compound, case, functional, remark, result
"dissociation of H from adsorbed BHOC(CF₃)(CHC(CF₃)(O)), leaving BOC(CF₃)(CHC(CF₃)(O))* with H* also adsorbed, at Rh(111)", -, harmonic transition-state theory on optB88-vdW//rev-vdW-DF2, the same calculation in rev-vdW-DF2 missed its lab check on barriers, "log₁₀(k_−1/s⁻¹), reverse step, per site with θ = 1 for each reacting adsorbate, T = 300 °C 12.2"
"loss of one H atom from adsorbed SiH₂F to the Ir(211) surface, leaving SiHF* and H*", -, harmonic transition-state theory on rev-vdW-DF2, this method missed its lab check on barriers; the saddle is mainly another motion than the bond's breaking, "log₁₀(k_−1/s⁻¹), reverse step, per site with θ = 1 for each reacting adsorbate, T = 300 °C -0.4"
reaction Ti(CH3CH(CH2)CH3)Cl3* + H* → TiCl3* + CH3CH(CH3)CH3* on Al-terminated γ-TiAl(110), -, harmonic transition-state theory on RPBE//rev-vdW-DF2, may include the slab's own magnetism; a much lower path may exist, "log₁₀(k_−1/s⁻¹), reverse step, per site with θ = 1 for each reacting adsorbate, T = 300 °C -0.9"
"F–P bond cleavage in adsorbed PF, leaving F* and P*, on tetragonal MoSi₂(112) with Si termination", -, harmonic transition-state theory on r²SCAN+rVV10//rev-vdW-DF2, the same calculation in rev-vdW-DF2 missed its lab check on barriers; the surface itself rearranges, "log₁₀(k_−1/s⁻¹), reverse step, per site with θ = 1 for each reacting adsorbate, T = 300 °C -8.8"
the reaction CHCHC* → CHC* + CH* on Si-terminated TaSi2(10-12), -, harmonic transition-state theory on r²SCAN+rVV10//rev-vdW-DF2, the same calculation in rev-vdW-DF2 missed its lab check on barriers; a much lower path may exist, "log₁₀(k_−1/s⁻¹), reverse step, per site with θ = 1 for each reacting adsorbate, T = 300 °C -2.2"
reaction Co(EtCp)2* → Co(cyclo[C(CHCH3)CHCHCHCH])(EtCp)* + H* on Co(0001), -, harmonic transition-state theory on r²SCAN+rVV10//rev-vdW-DF2, the same calculation in rev-vdW-DF2 missed its lab check on barriers; its magnetic state may differ from rev-vdW-DF2's, "log₁₀(k_−1/s⁻¹), reverse step, per site with θ = 1 for each reacting adsorbate, T = 300 °C -2.3"
SiH₃N(C(CH₃)(NCH(CH₃)₂))(CH(CH₃)₂)* → SiH₂N(C(CH₃)(NCH(CH₃)₂))(CH(CH₃)₂)* + H* on the Ni-terminated δ-Ni₂Si(100) surface (axes b < a < c), -, harmonic transition-state theory on r²SCAN+rVV10//rev-vdW-DF2, the same calculation in rev-vdW-DF2 missed its lab check on barriers; it probably has a faster way to split, "log₁₀(k_−1/s⁻¹), reverse step, per site with θ = 1 for each reacting adsorbate, T = 300 °C 8.6; base-10 logarithm of the reactive sticking coefficient at 300 °C 0.0"
SiF₃I* → SiF₂I* + F* on the Si-terminated tetragonal WSi₂(112) surface, -, harmonic transition-state theory on RPBE//rev-vdW-DF2, -, "log₁₀(k_−1/s⁻¹), reverse step, per site with θ = 1 for each reacting adsorbate, T = 300 °C -7.3; base-10 logarithm of the reactive sticking coefficient at 300 °C -15.7"
Ni(TMEDA)Cl₂* conversion to Ni(TMEDA)Cl* by reaction with AlCl₂* (by-product AlCl₃*) on the Al/Ni-terminated NiAl(110) slab, tmeda: tetramethylethylenediamine, harmonic transition-state theory on rev-vdW-DF2, "this method missed its lab check on barriers; the saddle is only one stage's, and another may be higher; DFT didn't follow the whole path", "log₁₀(k_−1/s⁻¹), reverse step, per site with θ = 1 for each reacting adsorbate, T = 300 °C 0.3"
breakdown of Si₂ already adsorbed on mixed aluminum/rhodium-terminated RhAl(110) into 2 adsorbed silicon atoms, -, harmonic transition-state theory on RPBE//rev-vdW-DF2, -, "log₁₀(k_−1/s⁻¹), reverse step, per site with θ = 1 for each reacting adsorbate, T = 300 °C 11.5"
the reaction SiH3SiH2* → SiH3* + SiH2* on Si-terminated MnP-type RhSi(011) (axes b < a < c), -, harmonic transition-state theory on RPBE//rev-vdW-DF2, the saddle has no imaginary mode on a rigid slab; the saddle is mainly another motion than the bond's breaking, "log₁₀(k_−1/s⁻¹), reverse step, per site with θ = 1 for each reacting adsorbate, T = 300 °C 5.2"
the reaction H2* + Cl* → HCl* + H* on Ru(0001) precovered with 6.9 Cl per nm², 1.02 nm² cell, harmonic transition-state theory on rev-vdW-DF2, this method missed its lab check on clean surfaces' barriers; an adsorbed state may be short-lived, "log₁₀(k_−1/s⁻¹), reverse step, per site with θ = 1 for each reacting adsorbate, T = 300 °C 4.7"